DFT results

We ran TASK on B₅N₂PAs₂ (space group Cm) and found that its calculated smallest valence-to-conduction band gap at the same k-point is 1.546 eV.
We ran HSE06+D3 on beta-InSe (space group P6₃/mmc) (under uniaxial strain of -1% in the [11̄00] direction) and found that its average lateral strain is 0.183 %.